Computed values

ωB97M-V/C-PCM//B3LYP-D4 gives HF attack on a SiF₃-Ge(SiH₃)₃ cluster representing SiGe with Si–Ge bond rupture in aqueous medium (with 3 extra explicit water molecules and 1 M etchant, via an associative route other than the lowest route identified) (remark: this method missed its lab check; ωB97M-V's barriers for Ge and SiGe are far above those from measured etch rates) a Δ‡G at 25 °C (greatest increase from the reactants or any preceding local minimum) of 99.1 kJ mol⁻¹.

ωB97M-V/SMD//B3LYP-D4 predicts that NH₂O⁻-induced Si–C bond scission in Si(OSiH₃)(OH)₂–CH₃ (low-k OSG cluster model) in aqueous solution (associative attack at 1 molar etchant, with 3 more water molecules included explicitly) (remark: this method missed its lab check; B3LYP-D4 and ωB97M-V disagree, so the saddle may be misplaced) has a Δ‡G at 25 °C (greatest increase from the reactants or any preceding local minimum) of 146.8 kJ mol⁻¹, a log10(k_Eyring/s⁻¹) per bond at 25 °C with 1 mol/L etchant of -12.9 and a dilute-limit log k at 25 °C (k = second-order Eyring rate constant per bond in M⁻¹ s⁻¹) of -9.0.

LC-ωPBE-D3(BJ)/SMD//B3LYP-D4 gives the oxidation of the Si-Si bond in the silicon cluster model SiH₂F-SiH₃ by aqueous H₂O₂/NH₃ (explicit solvation +3 H2O, 1 M etchant, components pre-bound, alternative to the lowest path located, stepwise oxidation) (remark: this method missed its lab check) a Δ‡G at 25 °C (greatest increase from the reactants or any preceding local minimum) of 51.7 kJ mol⁻¹.

r2SCAN-D4/SMD//B3LYP-D4 predicts that the splitting of SiH(GeH₃)₂-GeH₃ (model cluster for SiGe) at its Si–Ge bond by the OH⁻ anion together with the N(CH₃)₄⁺ cation in aqueous medium (3 extra explicit H2O, [preassociated etchant] = 1 M, associative mechanism) (remark: this method missed its lab check; ωB97M-V's barriers for Ge and SiGe are far above those from measured etch rates) has a Δ‡G at 25 °C (greatest increase from the reactants or any preceding local minimum) of 51.6 kJ mol⁻¹ and a log10 of the per-bond transition state theory rate in s⁻¹ at 25 °C with 1 M preformed etchant complex of 3.8.

ωB97M-V/C-PCM//B3LYP-D4 gives F⁻ attack on a Si(OSiH₃)F₂-OSiH₃ cluster representing SiO₂ with Si–O bond rupture in aqueous medium (with 4 extra explicit water molecules and 1 M etchant, via an associative route other than the lowest route identified) (remark: this method missed its lab check) a Δ‡G at 25 °C (greatest increase from the reactants or any preceding local minimum) of 50.0 kJ mol⁻¹.

LC-ωPBE-D3(BJ)/SMD//B3LYP-D4 gives the breaking of the silicon–oxygen bond of Si(OSiH₃)₂(OH)-OH, a cluster mimicking SiO₂, by the F⁻ anion with the NH₄⁺ cation in water (3 extra explicit H2O, [preassociated etchant] = 1 M, associative alternative to the lowest-energy path found) (remark: this method missed its lab check) a Δ‡G at 25 °C (greatest increase from the reactants or any preceding local minimum) of 72.9 kJ mol⁻¹.

ωB97M-V/C-PCM//B3LYP-D4 gives the O–O-preserving pathway for Ti–N cleavage by H₂O₂(aq) in a Ti(OH)₃-NH₂ cluster representing the oxidized surface of titanium nitride (pathway with the entering group first bound to the metal, at 1 M etchant with 3 more explicit waters) (remark: this method missed its lab check; the metal has fewer neighbors than in many solids, so may react far more easily than its film; the metal may hold too few waters; ωB97M-V's barriers on metals are below measured ones) a Δ‡G at 25 °C (greatest increase from the reactants or any preceding local minimum) of 35.8 kJ mol⁻¹ and a log10(k_Eyring/s⁻¹) per bond at 25 °C with 1 mol/L etchant of 6.5.

LC-ωPBE-D3(BJ)/SMD//B3LYP-D4 predicts that the aqueous oxidation of the Si-Sb bond of Si(OH)3-SbH2 (a cluster model of antimony-doped silicon) by H2O2 (3 addl. explicit H2O, 1 M etchant, alt. path (not lowest found), stepwise oxidation) (remark: this method missed its lab check; rough, as a constrained structure stands in for a saddle) has a Δ‡G at 25 °C (greatest increase from the reactants or any preceding local minimum) of 140.0 kJ mol⁻¹.

PBE0-D3(BJ)/SMD//B3LYP-D4 predicts that HF attack on a Ti(OH)₃-OTi(OH)₃ cluster representing TiO₂ with Ti–O bond rupture in aqueous medium (1 further explicit water, etchant at 1 mol/L, an alternative to the lowest path found, a path on which the metal first binds the new group) (remark: this method missed its lab check; the metal has fewer neighbors than in many solids, so may react far more easily than its film; the metal may hold too few waters; ωB97M-V's barriers on metals are below measured ones; forms with a further bridge, which can be much lower, were left out) has a Δ‡G at 25 °C (greatest increase from the reactants or any preceding local minimum) of 46.2 kJ mol⁻¹.

LC-ωPBE-D3(BJ)/SMD//B3LYP-D4 gives Si–N bond cleavage in Si(CH₂SiH₃)(OH)₂-NHSiH₃ (a cluster model of SiCN) by H₂F₃⁻ in aqueous solution (associative attack at 1 molar etchant, with 3 more water molecules included explicitly) (remark: this method missed its lab check; ωB97M-V's Si-N barriers are far below those from measured etch rates) a Δ‡G at 25 °C (greatest increase from the reactants or any preceding local minimum) of 61.2 kJ mol⁻¹ and a log10(k_Eyring/s⁻¹) per bond at 25 °C with 1 mol/L etchant of 2.1.

PBE0-D3(BJ)/SMD//B3LYP-D4 gives the reaction of AlF₂(H₂O)–OAl(OH)₂(H₂O) (model compound for Al₂O₃) with HF and the H₃O⁺ ion that cleaves the Al–O linkage in water (extra explicit H2O: 3, etchant: 1 mol/L, preassociated, pathway: metal binds incoming ligand first) (remark: this method missed its lab check; the metal has fewer neighbors than in many solids, so may react far more easily than its film; the metal may hold too few waters; ωB97M-V's barriers on metals are below measured ones; forms with a further bridge, which can be much lower, were left out) a Δ‡G at 25 °C (greatest increase from the reactants or any preceding local minimum) of 31.3 kJ mol⁻¹ and a log10 of the per-bond transition state theory rate in s⁻¹ at 25 °C with 1 M preformed etchant complex of 7.3.

ωB97M-V/SMD//B3LYP-D4 predicts that H₃PO₄ attack on a SiF₃-OSiH₃ cluster representing SiO₂ with Si–O bond rupture in aqueous medium (1 further explicit water, etchant at 1 mol/L, a second alternative to the lowest path found, associative path) (remark: this method missed its lab check) has a Δ‡G at 25 °C (greatest increase from the reactants or any preceding local minimum) of 57.6 kJ mol⁻¹.